Within r²SCAN, a Zn atom (bonded to 4 O at 1.91 to 2.18 Å) in amorphous InGaZnO4 (defect-free, quenched sample 5) (remark: such values missed their lab check; a learned potential made the glass) is found to have a ⁶⁷Zn quadrupolar coupling constant C_Q of 42.7 MHz and an electric field gradient asymmetry parameter of 0.20.